Formula  Theory  Shortest distance to an Ir atom at the most stable adsorption site [angstrom]  Adatom z coordinate at its ground-state site, with the clean surface's topmost atom at z = 0 [angstrom]  Bader charge at the most stable site [e]  Adatom local spin magnetic moment, magnitude, by Hirshfeld analysis at the energetically most favorable site [μ_B]
single Cl atom adsorbed on Ir(100)  r2SCAN+rVV10  2.37  1.96  -0.37  0.00